Calculated properties

| crystal | symmetry | system | method | effective mass of electrons [m₀] |
|---|---|---|---|---|
| trigonal YLuAl2O6 | P-3m1 | +0.8% (10-10) biaxial strain | GGA-PBE | 0.38 |
| matlockite-type SrFBr | P4/nmm | -1% uniaxial strain along [110] | PBE+D3(BJ) | 0.33 |